| compound | space group | functional | result |
|---|---|---|---|
| TbPtP | P-6m2, no. 187 | hybrid DFT (HSE06) | net magnetic moment μ 2.06 μB/atom |
| SrCa2N2 | P-3m1, no. 164 | PET-OMat-S (machine-learned potential) | atomic volume 19.0 Å³/atom |
| MgCu9Sn2 | R-3m, no. 166 | vdW-DF3-opt1 | density of states N(E) averaged over approximately EF ± 0.4 eV 0.347 states/eV per atom |
| La2Ir2Al3 | C2/m, no. 12 | hybrid DFT (HSE06) | calculated Eg 0.00 eV |